Simulation summary

V_O near the a-HfO2/a-In3GaZn2O8 interface (3.9 Å into the amorphous In3GaZn2O8 from interface 2, at a site bonded to 4 In, Fermi level at the VBM of amorphous In3GaZn2O8, against O2 molecules) was studied in HISS (remark: one site in one model; the defect moves or rebonds away from this site; not converged with the cell's size; a lower structure may be missing; not checked against measurements), where its E_f (q = +2) equals -3.11 eV. Within hybrid DFT (HSE06), substitutional N at the O site in a-InGaZnO with In:Ga:Zn = 5:1:3 (at an O site originally bonded to Ga at 1.79 Å, Zn at 1.88 Å, In at 2.10 Å, Fermi level at the conduction band minimum, against ½N2 and ½O2) (remark: a learned potential made the glass; not checked against measurements, and a related check on crystals missed; a single hole may be bound too weakly; one site in one model) is found to have an E_f (q = 0) of 4.75 eV. Within rev-vdW-DF2, CC(O)CC(C)O adsorbed on the Mo (321) facet (remark: this method missed its lab check) is found to have a formation energy w.r.t. CH4(g) + H2O(g) + H2(g) of 4.35 eV. molecular N2 at an interstitial site in a-Ga2O3 (at a site beside a void where it rests at charge 0 as an N2 molecule, with N bonded to no metal, and N bonded to no metal, Fermi level at the conduction band minimum, against N2 gas) was studied in DD-PBE0 (remark: a learned potential made the glass; not checked against measurements; without dispersion; one site in one model), where its E_f (q = 0) equals 1.64 eV. Within RPBE//rev-vdW-DF2, MoCp adsorbed on Mo/N-terminated β-Mo2N(001) (remark: the same calculation in rev-vdW-DF2 missed its lab check) is found to have a formation energy referenced to solid Mo and gas-phase CH4 and H2 of 6.38 eV. Within RPBE//rev-vdW-DF2, CHC(C)C adsorbed on the Ru (10-15) facet (remark: the same calculation in rev-vdW-DF2 missed its lab check) is found to have a formation energy with CH4(g) and H2(g) as reference states of 6.56 eV. Within rev-vdW-DF2, atomic N adsorbed on Ir(111) precovered with 3.9 NH per nm² (1.03 nm² cell) (remark: this method missed its lab check on clean surfaces; the layer rearranges into a lower form than its reference; the search may have missed a lower arrangement of the layer) is found to have a formation energy with NH3(g) and H2(g) as reference states of 0.76 eV and a change in adsorption energy relative to the clean surface (positive = weaker binding) of 0.27 eV. Within DD-PBE0, a single Cl-for-O substitution in an amorphous InGaZnO4 model obtained by cooling at 270 K ps⁻¹ (at an O site originally bonded to Zn at 1.87 Å, Zn at 1.98 Å, In at 2.08 Å, In at 2.22 Å, Fermi level at the conduction band minimum, against ½Cl2 and ½O2) (remark: a learned potential made the glass; not checked against measurements; one site in one model; includes a lasting rearrangement of the glass) is found to have an E_f (q = +1) of 2.06 eV and an E_f (q = -1) of 1.89 eV. Ni(EtCp) adsorbed on Ni-terminated δ-Ni2Si(100) (axes b < a < c) was studied in optB88-vdW//rev-vdW-DF2 (remark: the same calculation in rev-vdW-DF2 missed its lab check), where its formation energy referenced to solid Ni and gas-phase CH4 and H2 equals 5.19 eV. interstitial oxygen in amorphous indium gallium zinc oxide (In:Ga:Zn = 4:2:3) (at a site where it rests at charge 0 as a peroxide ion, with O bonded to In at 2.12 Å, In at 2.20 Å, In at 2.55 Å, and O bonded to Zn at 1.94 Å, In at 2.18 Å, Ga at 2.23 Å, Fermi level at the conduction band minimum, against ½O2) was studied in HSE06 (relaxed in HSE06) (remark: a learned potential made the glass; not checked against measurements, and a related check on crystals missed; one site in one model; includes a lasting rearrangement of the glass), where its E_f (q = -1) equals 0.45 eV and its E_f (q = -2) equals -0.84 eV. SiClF2 on Si-terminated CoSi2(111) was studied in RPBE//rev-vdW-DF2 (remark: the same calculation in rev-vdW-DF2 missed its lab check), where its E_f (vs. HF(g), SiH4(g), HCl(g), H2(g)) equals -3.33 eV. a substitutional fluorine impurity (F_O) in an amorphous oxide of In and Zn in the atomic ratio 5:1 (at an O site originally bonded to In at 2.08 Å, In at 2.13 Å, In at 2.17 Å, In at 2.27 Å, Fermi level at the conduction band minimum, against ½F2 and ½O2) was studied in DFT (r2SCAN) (remark: a learned potential made the glass; not checked against measurements; one site in one model; includes a lasting rearrangement of the glass), where its E_f (q = +1) equals -1.67 eV.